Calculated properties

[DFT-r2SCAN] Cd₄Mg₂S₃Se₃ (space group P3̄m1), substitutional silver on the cadmium site (Ag_Cd) (next to 3 S and 3 Se), 8.33% Ag substitution: lattice constant a = 3.863 Å, lattice constant c = 19.21 Å, mean distance from the doped site to its 6 nearest neighbours = 2.796 Å, change in volume per atom = -0.424 %
[DFT-r2SCAN] CsRbAgSbCl₆ (space group F4̄3m), substitutional germanium on the antimony site (Ge_Sb), 1 of 4 replaced: lattice constant a = 10.56 Å, change in volume per atom = -2.574 %
[DFT (LDA)] Mg₃Hf₃Tl₂ (space group Amm2): lattice constant a = 4.910 Å, lattice constant b = 6.319 Å, lattice constant c = 10.63 Å
[DFT (LDA)] ordered Na₀.₅Li₀.₅NbO₃ (space group R3): lattice constant a = 5.229 Å, lattice constant c = 14.45 Å, density = 4.537 g/cm³, mean distance to the nearest neighbour = 1.949 Å, mean distance from Nb to its 6 nearest neighbours = 1.992 Å